HSE06 hybrid DFT gives Pr$_3$TaO$_4$I$_6$ in P6$_3$/m (remark: 4f levels left out) a calculated band gap of 2.72 eV.

r2SCAN meta-GGA gives a (201) slab of SrCaSn in Pnma a surface energy of 0.73 J/m².